Li3POSe3 (Cm) was studied in PBEsol, where its hole effective mass mh* harmonically averaged over directions equals 0.990 mₑ.
Within r²SCAN, SrTa2O6 (C2/m) (+1% biaxial strain in the (100) plane) (remark: doubtful) is found to have a hole effective mass mh* harmonically averaged over directions of 1.294 mₑ.
Al2As5In6Sb3 (R3m, No. 160) (at a pressure of 4 GPa) was studied in AM05, where its calculated band gap equals 0.00 eV.
Within r²SCAN, IrCo5Ni intermetallic (Cmmm, No. 65) ((100)-plane biaxial strain: +1%) is found to have a DOS near EF (about ±0.4 eV) of 0.915 states/eV per atom, a spin polarization near EF of -50.12 % and a maximum site-projected spin moment of 2.019 μB.